First-principles data

[HSE06] Cl as an interstitial at the interface of SiO2 on Si(001), model with a dimer, 1.69×10¹⁴ per cm² (remark: a lone dopant may differ; an idealized interface; this method failed its lab check): ΔE_seg (bulk Si → interface) = -2.79 eV, upward shift of the SiO2 band edges relative to silicon caused by the dopant = -0.18 eV